Simulation summary

Ag$_2$SnS$_2$Se(100) (space group Cmc2$_1$), 18.3 Å thick film; DFT (r2SCAN); electron affinity: 4.6 eV
Al2GeSe (space group I-42d), (110) surface, 8.1 Å film; r2SCAN+rVV10; electron affinity: 4.2 eV